## TiCu2Al [Fm-3m]
LDA results
density of states within about 0.4 eV of the Fermi level: 0.464 states/eV per atom

## cubic CaSiO3 perovskite [Pm-3m], Au substituting for Ca, 1 in 8
LDA results
remark: doubtful: the moment doesn't fit the electron count, so bands are partly filled on this k-mesh
net spin moment of the cell: 0.749 μB
largest spin moment on one atom: 0.287 μB

## (110) tetragonal ordered MgSe<sub>0.5</sub>Te<sub>0.5</sub> surface [I-42d], 4.4 Å film
MS-B86bl results
remark: doubtful: it includes the strain energy of another functional's geometry
surface energy: 0.3 J/m²

## orthorhombic MgZn<sub>2</sub>S<sub>2</sub>Se [Imm2]
PBEsol results
transverse speed of sound in a polycrystal: 2.537 km/s
elastic Debye temperature: 305.5 K

## Pd2AsSe [P21/c], (001) surface, 11.4 Å film
r2SCAN+rVV10 results
remark: doubtful: it includes the strain energy of another functional's geometry
surface energy: 1.1 J/m²

## (001) monoclinic NiV<sub>2</sub>O<sub>6</sub> surface [C2/c], 10.6 Å film
HSE06 results
remark: doubtful: two programs disagree under PBEsol
calculated band gap: 3.9 eV

## (11-20) rhombohedral Mg<sub>2</sub>CdZn<sub>2</sub>Se<sub>5</sub> surface [R3m], 8.2 Å film
PBEsol results
electron affinity: 3.9 eV

## hexagonal ordered Ba<sub>0.5</sub>Sr<sub>0.5</sub> [P6<sub>3</sub>/mmc]
LDA results
density of states within about 0.4 eV of the Fermi level: 1.583 states/eV per atom

## orthorhombic Si<sub>4</sub>CGe<sub>3</sub> [Pmm2]
MS0 results
calculated gap between filled and empty levels: 0.000 eV

## delta′-Ti<sub>2</sub>N, Si substitutional on Ti (Si<sub>Ti</sub>), 5% Si
r2SCAN results
lattice constant a: 4.116 Å
lattice constant c: 8.765 Å
mean distance from the doped site to its 3 nearest neighbours: 1.951 Å
change in volume per atom: -1.607 %

## HfCuSi<sub>2</sub>, thin (100)-oriented layer, about 7 Å thick, with Au for the outermost Cu
r2SCAN results
work function: 4.7 eV

## InSeO3F(010) surface [P-1, no. 2], 12.4-Å-thick slab
r2SCAN results
electron affinity: 4.1 eV

## (11-20) trigonal VHfNbC<sub>3</sub> surface [P3m1], 4.7 Å film
r2SCAN results
surface energy: 3.5 J/m²

## (110) tetragonal TiRu<sub>2</sub>Al surface [P4/mmm], 4.3 Å film
LDA results
work function: 4.8 eV

## monoclinic YHf<sub>2</sub>Zr<sub>3</sub>N<sub>6</sub> [C2/m]
PBEsol results
lowest optical phonon at the zone centre (negative if imaginary): 114.3 cm⁻¹

## MnCaCl4, Ga replacing Mn in a sheet, 1 in every 6 substituted
LDA results
net spin moment of the cell: 26 μB
largest spin moment on one atom: 4.799 μB